* amorphous phase of In-Ga-Zn-O with 1:3:6 cation stoichiometry, O atom (bonded to 1 Ga and 2 Zn at 1.82 to 1.97 Å), defect-free, melt-quenched sample 6: r2SCAN with semicore states (remark: such values missed their lab check; a learned potential made the glass; the sign means little, as η is near 1) ¹⁷O quadrupole coupling C_Q (eQV_zz/h) -4.60 MHz